Computed values

Compound & Space group & Functional & Result & measured \\
\hline
Zr$_2$AgIn & No. 123 & r2SCAN & density ρ 8.08 g cm⁻³; energy above the lowest-energy combination of other phases 54 meV atom⁻¹; atomisation energy per atom 4.39 eV atom⁻¹; density of states at the Fermi energy 0.78 per eV per atom & - \\
defect chalcopyrite ZnIn$_2$Se$_4$ & - & HSE06 & theoretical E$_g$ (direct) 1.96 eV; density ρ 5.22 g cm⁻³; energy above the lowest-energy combination of other phases -19 meV atom⁻¹ & smallest direct gap 1.82 eV (thiogallate, 300 K, optical), density 5.36 g/cm³ (defect chalcopyrite, 298 K) \\
TiNbTc$_2$ & No. 225 & r²SCAN+rVV10 & shear modulus G 104 GPa; tensile modulus 273 GPa & - \\
AgBiI$_4$ & No. 74 & r2SCAN & shear modulus G 5 GPa; tensile modulus 13 GPa & - \\
ordered MgSnAs$_{0.5}$P$_{1.5}$(40$\bar{1}$) & No. 5 & r²SCAN+rVV10 & surface energy 0.92 J m⁻² & - \\
InSnTe$_2$ & No. 166 & r²SCAN+rVV10 & magnetization M 0.00 μB per atom & - \\
Sc$_2$Ge$_2$O$_7$(102) & No. 14 & r2SCAN & surface energy 0.93 J m⁻² & - \\
TiGeO$_4$(110) & No. 113 & r²SCAN+rVV10 & ionization potential (IP) 8.01 eV & - \\